Formula; Case; Functional; Remark; QTAIM charge of the Ni atom [e]; Combined Bader charge of the ligands [e]; Outward displacement Δz of the nickel atom [Å]; Bond length from the Ni atom to its nearest bonded surface atom [Å]; Number of remaining Ni–surface bonds
NiCl2(10-14) with one added NiCl2 unit; added Ni atom (originally bonded to 4 Cl) carrying 1 CH3 (the surface has 1 Cl fewer), 1.44 nm² cell; r2SCAN+rVV10; another spin state is close in energy; 0.73; -0.09; 0.06; 2.17; 3